Simulation summary

r2SCAN meta-GGA predicts that LiMn2Se2S (space group Cmc21, No. 36) has a density of 3.65 g/cm³, a cohesive energy of 3.64 eV/atom and a states at Fermi level of 0.369 per eV per atom.
r2SCAN meta-GGA gives CuFeTeSe (space group I212121, No. 24) a density of 5.74 g/cm³ and a cohesive energy of 3.55 eV/atom.
r²SCAN+rVV10 predicts that K3AuS2 (space group Ibam, No. 72) has a density of 3.42 g/cm³, an energy above competing phases of 67 meV/atom and a cohesive energy of 3.17 eV/atom.
r²SCAN+U+rVV10 predicts that Rb2CrVCl6 (space group I4/m, No. 87) has a density of 3.27 g/cm³ and an energy above competing phases of 26 meV/atom.